Computed values

PBEsol on HSE06 geometries gives Au on Al's site in α-Al2O3 [R-3c] (charge +1, spin 1/2, about C1 symmetry, nucleus: O with 3 Al at 1.82 to 1.95 Å and 1 Au at 2.10 Å, 2.1 Å from the atom with the most spin) a Fermi contact hyperfine coupling a_iso of ¹⁷O of -67.5 MHz, an axial component of the ¹⁷O hyperfine tensor, (A∥ − A_iso)/2 of -34.4 MHz, a ¹⁷O quadrupole coupling constant of -3.92 MHz and a N↑ − N↓ in the atom's Voronoi cell of 0.204 electrons. PBEsol on HSE06 geometries gives Sn_Hf–Ta_Hf in monoclinic HfO2 [P2_1/c, No. 14] (charge 0, spin 1/2, about C1 symmetry, nucleus: O with 3 Hf at 2.10 to 2.21 Å and 1 Sn at 2.36 Å, 2.36 Å from the atom with the most spin) (remark: this charge is never the stable one) a Fermi contact hyperfine coupling a_iso of ¹⁷O of -53.5 MHz, an axial component of the ¹⁷O hyperfine tensor, (A∥ − A_iso)/2 of -6.55 MHz, a ¹⁷O quadrupole coupling constant of -1.56 MHz and a N↑ − N↓ in the atom's Voronoi cell of 0.059 electrons. DD-PBE0 on HSE06 geometries gives the point defect Mn_Zr in m-O2Zr (charge -1, spin 2, about C1 symmetry, nucleus: O with 3 Zr at 2.07 to 2.13 Å, 2.78 Å from the atom with the most spin) a Fermi contact hyperfine coupling a_iso of ¹⁷O of -1.84 MHz, an axial component of the ¹⁷O hyperfine tensor, (A∥ − A_iso)/2 of -0.90 MHz, a ¹⁷O quadrupole coupling constant of 1.91 MHz and a N↑ − N↓ in the atom's Voronoi cell of 0.013 electrons. PBEsol on HSE06 geometries predicts that P_Si–S_O in low quartz (O2Si) (charge 0, spin 1/2, about C1 symmetry, nucleus: O with 1 P at 1.59 Å and 1 Si at 1.64 Å, 1.59 Å from the atom with the most spin) (remark: this charge is never the stable one) has a Fermi contact hyperfine coupling a_iso of ¹⁷O of -14.0 MHz, an axial component of the ¹⁷O hyperfine tensor, (A∥ − A_iso)/2 of -2.88 MHz, a ¹⁷O quadrupole coupling constant of -7.01 MHz and a N↑ − N↓ in the atom's Voronoi cell of 0.017 electrons. DD-PBE0 on HSE06 geometries gives Al_Zr–Y_Hf in ordered Hf0.5Zr0.5O2 [Pc, No. 7] (polar orthorhombic phase, Hf and Zr in alternate (001) planes, charge -1, spin 1/2, about C1 symmetry, nucleus: O with 1 Al at 2.00 Å, 1 Zr at 2.06 Å and 1 Hf at 2.17 Å, 2.47 Å from the atom with the most spin) (remark: this charge is never the stable one) a Fermi contact hyperfine coupling a_iso of ¹⁷O of -21.8 MHz, an axial component of the ¹⁷O hyperfine tensor, (A∥ − A_iso)/2 of -18.1 MHz, a ¹⁷O quadrupole coupling constant of -1.48 MHz and a N↑ − N↓ in the atom's Voronoi cell of 0.106 electrons. PBEsol on HSE06 geometries predicts that Fe_Ga–In_Ga in monoclinic Ga2O3 (charge +1, spin 2, on the Ga site with 6 O at a mean 2.00 Å and the Ga site with 6 O at a mean 2.00 Å, about C1 symmetry, nucleus: O with 1 Fe at 1.82 Å, 1 Ga at 1.89 Å and 1 In at 2.17 Å, 1.82 Å from the atom with the most spin) (remark: the ground state is unsure) has a Fermi contact hyperfine coupling a_iso of ¹⁷O of -6.20 MHz, an axial component of the ¹⁷O hyperfine tensor, (A∥ − A_iso)/2 of 3.65 MHz, a ¹⁷O quadrupole coupling constant of -4.42 MHz and a N↑ − N↓ in the atom's Voronoi cell of 0.131 electrons.